First-principles data

[DFT (PBEsol)] hydroxylated (101) face of α-cristobalite SiO₂ with 4.9 OH nm⁻² present as single silanols, band of the symmetric Hf-Cl stretch of Cl bonded to Hf (one mode per cell) at the reacting site after the step Zn-O-H* + HfCl4 → Zn-O-HfCl3* + HCl (earlier: ZnMe2 binds at O-H and loses Me as CH4, then H2O replaces the grafted group's Me with OH, releasing CH4), 1.6 nm² cell (remark: not checked against measurements; the product may have lower forms; less sure, as it couples to atoms that were held): out-of-plane IR intensity per cell = 0.4 km/mol